Calculations on Cl bound to the Al vacancy in Ti2AlC (P63/mmc) (Cl next to 6 Ti and 6 Al) with DFT-r2SCAN yield a vibrational energy ħω of Cl in the fixed host (lowest of three modes) of 18 meV, a vibrational energy ħω of Cl in the fixed host (middle of three modes) of 22 meV and a vibrational energy ħω of Cl in the fixed host (highest of three modes) of 22 meV.